Simulation summary

We ran HSE06 on r²SCAN+rVV10 geometries on polar orthorhombic (Pca21) ZrO2 with S on 1.56% of the anion sites (stress-free, Zr32O63S cell, uniform polarization reversal with the polar and spacer layers swapping roles) (remark: the band's highest image may be no saddle) and found that its computed E_g (at the transition state) is 4.86 eV.
When the reaction O-Ta(NMe2)4* + NH2 → O-Ta(NMe2)3(NMeCH2)* + NH3 (hydrogen abstraction by a radical; following O-H* + Ta(NMe2)5 → O-Ta(NMe2)4* + HNMe2; the grafted Ta is bonded to one O of the surface) on (101) face of α-cristobalite (SiO2) bearing 4.9 single silanols (≡Si–OH) per square nanometre (simulation box cross-sectional area: 1.63 nm2) is calculated with HSE06-D3(BJ)//r²SCAN+rVV10 (remark: not checked against measurements; depends by tenths of an eV on whether the radical is hydrogen-bonded; depends on whether the radical takes a hydrogen bond), the E(TS) − E(adsorbed reactants) is 0.04 eV, the transition-state energy relative to the separated reactants is -0.04 eV, the E_a,rev (from adsorbed products) is 1.04 eV and the overall ΔE‡ including the desorption step (greatest rise from any state to any that follows it) is 0.11 eV.
We ran PBEsol ΔSCF on r²SCAN+rVV10 geometries on a C atom (bonded to 3 H and C) of intact adsorbed (1,3-cyclohexadiene)(methylcyclopentadienyl)iridium on uncovered (111) face of iridium (adsorption density 0.98 nm⁻²) (remark: not checked against measurements; partly dissociated, with a bond stretched by over 18%) and found that its core-level C 1s binding-energy shift (relative to C bonded to 3 H and C in gaseous Ir(MeCp)(chd), after adding the adsorbate-free surface's work function) is -0.76 eV.
When single-atom Os on H-saturated diamond(111) (one H per top-layer C) is calculated with HSE06//r²SCAN+rVV10 (remark: the same calculation in r2SCAN+rVV10 missed its lab check on barriers; the adatom is metastable, as it's lower once it enters or rearranges the surface; it may sink or react before it hops; it has partly or wholly broken a bond of the surface; assumes that the spin changes freely along the path), the lowest-barrier direction's hop activation energy is 0.629 eV.
When an O atom (neighbours In at 2.08 Å (which has 5 O), In at 2.16 Å (5 O), In at 2.23 Å (5 O), In at 2.24 Å (4 O); 2.61 Å from the defect) at an O vacancy (charge 0; the missing O was bonded to 4 In; nearest metals In at 1.7 Å, In at 2.0 Å, In at 2.3 Å, In at 2.7 Å and In at 3.4 Å) in amorphous In2O3 (a-In2O3) is calculated with HSE06 ΔSCF on r²SCAN geometries (remark: not checked against measurements; a learned potential made the glass), the O 1s core-level shift (CLS) from the mean O binding energy in the pristine film is 0.55 eV.
When the elementary step SiH2Cl2* → SiH2Cl* + Cl* on the Si termination of TaSi2(10-12) at 17.7 nm⁻² Ta precoverage (slab area 1.53 × 10⁻¹⁴ cm² per cell) is calculated with rev-vdW-DF2 (remark: the layer has a lower arrangement that the search missed; the surface itself rearranges; further bonds break past the saddle), the silicon-chlorine distance in the activated complex (bond being broken) is 2.60 angstrom, the abs(ν_imag) at the TS, rigid slab is 74 1/cm, the net Bader charge on the adsorbate in the activated complex is -1.40 e and the ΔZPE‡ (forward) is -0.03 eV.
When a C atom (in C4H12NSi; bonded to 3 H and C; one of 2 alike) of the adsorbed product of the step SiH2(NEt2)2 → SiH2(NEt2)* + NEt2* on clean Ge(100)-p(2×2) with buckled dimers (adsorption density 0.78 nm⁻²) is calculated with r²SCAN on r²SCAN+rVV10 geometries (remark: the product may have lower forms), the net Bader charge of the carbon atom in the ground state is 0.02 e, the Bader atomic charge q(C) in the core-hole final state, hole charge counted is -1.12 e, the increase in the adsorbate's Bader electron population with the core hole (an overestimate of the charge transfer) is 0.16 and the range of initial-state C 1s core-level shifts among like atoms (max − min) is 0.11 eV.
When the band of the Mo-O stretch of O bonded to Mo (the higher in wavenumber of 2 such; one mode per cell) at the reacting site after the step S-H* + MoO2Cl2 → S-MoO2Cl* + HCl on H2S-covered zinc-blende ZnS(110) (one molecule per topmost Zn, degree of dissociation into SH and H equal to 1/3) (computational cell 1.2 nm² in area) is calculated with DFT (PBEsol) (remark: the product may have lower forms), the harmonic frequency ω is 994 1/cm.
We ran DFT (r2SCAN) on Re on Mg's site in MgO (Fm-3m) (charge +2, 3 unpaired electrons) and found that its on-site IFC of Re (isotropic) is 36.6 eV/Å².
We ran transition-state theory on rev-vdW-DF2//r²SCAN+rVV10 on the etch step (*Si)2(*SiH)Si(NH2) + HF(g) + HF(g) → (*Si)(*SiH)SiF(NH2) + *SiH + HF(g) (HF breaking the Si-Si back bond, with a second HF as the proton's relay) on Si(100)-2×1 with each dimer capped by one NH2 and one H and all NH2 aligned along one side of the row (simulation box with 1.18 nm² in-plane area) (remark: r2SCAN+rVV10 missed its lab check on barriers; a higher saddle may lie on the way; a lower path may exist; the relay never takes the proton) and found that its log base 10 of the per-second reaction rate constant of the adsorbed species at 25 °C is -19.0, its log base 10 of the per-second reaction rate constant of the adsorbed species at 250 °C is -4.8 and its log base 10 of the per-second reaction rate constant of the adsorbed species at 600 °C is 2.9.
We ran r²SCAN+rVV10 on a gain peak (mostly the O-H stretch of OH bonded to Ga and Ti) in the infrared difference spectrum (after less before, reacting groups only, field normal to the surface, 20 cm-1 line width) of the step O-H* + TiCl4 → O-TiCl3* + HCl on a-InGaZnO4 terminated by OH at an areal density of 6.9 nm⁻² (computational cell 1.2 nm² in area) (remark: such values missed their lab check in r2SCAN+rVV10; one small patch, and a learned potential made the glass; the product may have lower forms) and found that its harmonic frequency ω is 3686 1/cm.
We ran PBEsol on HSE06 geometries on iridium incorporated on the silicon sublattice in 3C-SiC (3C polytype, charge 0, spin 1/2, about Cs symmetry, nucleus: C with 3 Si at 1.87 to 1.91 Å and 1 Ir at 1.99 Å, 1.99 Å from the atom with the most spin, mean of 2 alike) (remark: probably depends on the cell's size) and found that its isotropic HFCC for ¹³C is -0.59 MHz, its anisotropic ¹³C HFC A_aniso (A∥ = A_iso + 2A_aniso) is 3.11 MHz and its N↑ − N↓ in the atom's Voronoi cell is 0.034 electrons.
We ran transition-state theory on r²SCAN+rVV10 with PBEsol's prefactor on an isolated Sb atom adsorbed at the B-type ledge of Ti(0001) (triangular microfacet geometry) (remark: this method missed its lab check on barriers; the prefactor is assumed, and may be tenfold off) and found that its rate constant k(25 °C) per path for descent of the step by hopping is 1.5e-05 s⁻¹, its rate constant k(100 °C) per path for descent of the step by hopping is 0.041 s⁻¹, its rate constant k(250 °C) per path for descent of the step by hopping is 340 s⁻¹ and its rate constant k(400 °C) per path for descent of the step by hopping is 50000 s⁻¹.
We ran DFT (r2SCAN) on oxygen interstitial close to the amorphous HfO2/amorphous In2O3 interface (0.0 Å into the amorphous HfO2 layer from interface #1, charge-+2 geometry bonded to 1 Hf + 2 O, charge--2 geometry bonded to 2 Hf + 1 In) (remark: one site in one model; shallow levels aren't counted) and found that its stable defect charge at E_F − E_V = 0, with E_V that of a-In2O3 is 2 e and its stable charge state at the CBM of amorphous In2O3 is -2 e.
We ran binary-encounter-Bethe (BEB) theory on G0W0 levels//ωB97X-D3(BJ) on gaseous AgCp (name: (cyclopentadienyl)silver) (remark: not checked against measurements) and found that its total electron-impact ionization cross section Q_ion(50 eV) is 18.5 Å², its total electron-impact ionization cross section Q_ion(70 eV) is 19.3 Å², its total electron-impact ionization cross section Q_ion(100 eV) is 18.7 Å², its total electron-impact ionization cross section Q_ion(200 eV) is 15.0 Å², its total electron-impact ionization cross section Q_ion(500 eV) is 8.90 Å² and its total electron-impact ionization cross section Q_ion(1000 eV) is 5.43 Å².
When gaseous IrO2(OH)2 (name: dihydroxodioxoiridium) is calculated with binary-encounter-Bethe (BEB) theory on G0W0 levels//ωB97X-D3(BJ) (remark: not checked against measurements), the maximum total electron ionization cross section σ_max is 12.2 Å² and the electron kinetic energy at the ionisation cross-section peak (E_peak) is 93 eV.
We ran HSE06 on r²SCAN geometries on a Ga atom (bonded to 4 O; 3.50 Å from the defect) at an O vacancy (charge +2; the missing O was bonded to 2 Ga and 1 Zn; nearest metals Zn at 2.0 Å, Ga at 2.2 Å, Ga at 2.9 Å, Zn at 3.3 Å and Ga at 3.5 Å) in amorphous Ga-Zn mixed oxide with a molar Ga-to-Zn ratio of 1:1 (remark: such values missed their lab check; a learned potential made the glass) and found that its quadrupole interaction constant C_Q of the ⁷¹Ga nucleus is 19.1 MHz.
When an O atom (bonded to 2 Ga and 1 Zn; 3.26 Å from the defect) at interstitial H (charge -1; as H on metal; nearest metals Zn at 1.6 Å, Zn at 1.7 Å, Zn at 2.8 Å, Zn at 3.1 Å and Zn at 3.2 Å) in amorphous Ga-Zn mixed oxide with a molar Ga-to-Zn ratio of 1:5 is calculated with DFT (r2SCAN) (remark: such values missed their lab check; a learned potential made the glass; usually not the lowest form at this charge; includes a lasting rearrangement of the glass; the sign means little, as η is near 1), the ¹⁷O quadrupole coupling C_Q (eQV_zz/h) is 4.71 MHz and the electric-field-gradient (EFG) asymmetry η is 0.91.
We ran DFT (r2SCAN) on Hf on Al's site next to Si on Al's site in theta-Al2O3 (C2/m) (in its lowest form at each charge) (remark: not checked against measurements) and found that its lowest eigenvalue of the elastic dipole tensor in charge state -2, with the Fermi level at the VBM (positive for lattice expansion) is 14.3 eV, its middle eigenvalue of the elastic dipole tensor, charge state -2, E_F at the valence band maximum (positive for lattice expansion) is 16.8 eV and its P_1 in the -2 charge state for E_F = E_v (elastic dipole principal values ordered P_1 ≥ P_2 ≥ P_3, positive for dilatation of the crystal) is 32.2 eV.
We ran DFT (PBEsol) on the band of the Hf-O stretch of O bonded to two Ga and Hf (mixed with the Ga-O stretch of O bonded to two Ga and Hf; skeletal bend at Ga bonded to five O; one mode per cell) at the reacting site after the step HfCl4 → HfCl3* + Cl* on clean β-Ga2O3(010) surface (computational cell 1.4 nm² in area) (remark: not checked against measurements; other bonds also changed, which the equation doesn't show; the product may have lower forms; rough, from few k-points) and found that its in-plane IR intensity per cell (x + y) is 560 km/mol.
When an As vacancy near the interface of pseudomorphic Al0.25Ga0.75As on GaAs(001) (5.0 Å into the Al0.25Ga0.75As from interface 1, at a site bonded to 1 Al + 3 Ga) is calculated with hybrid DFT (HSE06) (remark: one site in one model; this method missed its lab check), the effective U for charge state +2 is -0.37 eV.
When the reaction CH3CH(CH3)OH* → CH3C(CH3)OH* + H* on Mo(110) precovered with 1.7 C6H6 per nm² (1.75 nm² cell) is calculated with optB88-vdW//rev-vdW-DF2 (remark: the same calculation in rev-vdW-DF2 missed its lab check on clean surfaces' barriers; any barrier to entering the layer is left out), the saddle-point energy with respect to the gaseous reactant is 0.07 eV.
We ran DFT (r2SCAN) on GaSb (space group F-43m) doped with 5.5×10²⁰ cm⁻³ Ge occupying 3.12% of the Ga sublattice (ordered neutral dopants, r2SCAN+rVV10 lattice parameters of the pristine host, spin-orbit coupling neglected) (remark: not checked against measurements) and found that its dopant scattering strength for electrons 0.14 eV from the band edge at scattering vector 0.89 Å⁻¹, as rms matrix element times cell volume is 130 eV Å³.
When gaseous AlH(NEtMe) (name: (ethylmethylamido)hydridoaluminium) is calculated with binary-encounter-Bethe (BEB) theory on Hartree-Fock orbitals with an ωB97M-V threshold (remark: this method missed its lab check), the maximum total electron ionization cross section σ_max is 14.0 Å².
When bismuth incorporated on the yttrium sublattice in cubic Y2O3 (charge +1, spin 1/2, on the Y site with 6 O at a mean 2.28 Å, about S6 symmetry, nucleus: Y with 6 O at 2.24 to 2.33 Å, 4.03 Å from the atom with the most spin, mean of 6 alike) is calculated with hybrid DFT (HSE06) (remark: this charge is never the stable one; the isotropic part lacks core polarization), the ⁸⁹Y hyperfine A-tensor eigenvalue of smallest magnitude is -0.81 MHz, the ⁸⁹Y HFC principal value (middle in magnitude) is -0.83 MHz and the ⁸⁹Y HFC principal value (largest in magnitude) is -1.82 MHz.
We ran ωB97M-V/C-PCM//B3LYP-D4 on the Si(OH)F-Si + H2SO5 reaction (aqueous Si-Si oxidation, Si(100) modeled as an edge of the H-terminated Si10 cage) (3 more explicit waters, c(etchant) = 1 mol/L, etchant preassembled, oxidation in multiple steps) (remark: this method missed its lab check) and found that its G(reactant complex) − G(separated reactants) at 25 °C is 21.1 kJ mol⁻¹, its Gibbs energy of activation for TS1 measured from the separated reactants (Si-O formation and H transfer, 25 °C) is 71.0 kJ mol⁻¹, its free energy of the adduct intermediate relative to the isolated reactants at 25 °C is 77.8 kJ mol⁻¹, its Gibbs free energy change from the separate reactants to transition state 2 (Si–O bond formation, Si–Si and O–O bond rupture, H transfer) at 25 °C is 91.5 kJ mol⁻¹ and its relative Gibbs energy of the post-reaction complex (25 °C, separated reactants as zero) is -509.7 kJ mol⁻¹.
When SiH3SiH2SiH2 adsorbed on Si-terminated IrSi(011) (axes b < a < c) precovered with 8.9 Cl per nm² (slab area 1.57 × 10⁻¹⁴ cm² per cell) is calculated with rev-vdW-DF2 (remark: this method missed its lab check on clean surfaces), the E_form using SiH4 gas and H2 gas as references is -0.99 eV.
We ran LAK on r²SCAN geometries on an O atom (bonded to 1 Ga and 3 Zn; 3.73 Å from the defect) at an O vacancy (charge +2; the missing O was bonded to 1 Ga and 3 Zn; nearest metals Zn at 2.2 Å, Ga at 2.3 Å, Zn at 2.5 Å, Zn at 2.6 Å and Ga at 3.1 Å) in a-InGaZnO (In:Ga:Zn = 1:3:6) (remark: such values missed their lab check; a learned potential made the glass; includes a lasting rearrangement of the glass) and found that its ¹⁷O quadrupole coupling C_Q (eQV_zz/h) is 2.25 MHz.
We ran rev-vdW-DF2 on the band of the Zn-C stretch of CH3 bonded to Zn (one mode per cell) at the reacting site after the step Zn(CH3)2(g) + H* → ZnCH3* + CH4(g) (at a surface P atom; with one H on each dimer) on H-covered In0.5Ga0.5P(001)-2×2 (1.3 nm² cell) (remark: the product may have lower forms) and found that its harmonic frequency ω is 563 1/cm.
When a Zn atom (bonded to 4 O at 1.95 to 2.04 Å) in a-InGaZnO (In:Ga:Zn = 2:1:3) (defect-free, melt-quenched sample 7) is calculated with HSE06 on r²SCAN geometries (remark: such values missed their lab check; a learned potential made the glass), the ⁶⁷Zn quadrupole coupling constant (C_Q) is -13.0 MHz.
We ran DD-PBE0 on HSE06 geometries on a nitrogen–magnesium defect pair (N_O–Mg_Zr) in monoclinic ZrO2 (S = 1/2 center of charge +2 and roughly C1 symmetry, on the O site coordinated by 3 Zr at 2.09 Å on average) and found that its combined contribution of all magnesium atoms to the net spin magnetisation is 0.02 electrons, its combined contribution of all nitrogen atoms to the net spin magnetisation is 0.55 electrons, its combined contribution of all oxygen atoms to the net spin magnetisation is 0.38 electrons and its combined contribution of all zirconium atoms to the net spin magnetisation is 0.06 electrons.
We ran harmonic transition-state theory on r²SCAN+rVV10//rev-vdW-DF2 on the elementary step HCOOH* → CHOH* + O* over Ru(10-15) in the presence of 1.8 adsorbed PhEt molecules per nm² (1.69 nm² cell, PhEt: ethylbenzene) (remark: the same calculation in rev-vdW-DF2 missed its lab check on clean surfaces' barriers; an adsorbed state may be short-lived) and found that its log10 of the forward rate constant in s⁻¹ at 200 °C is 4.1, its log10 of the forward rate constant in s⁻¹ at 300 °C is 5.5 and its log10 of the forward rate constant in s⁻¹ at 400 °C is 6.6.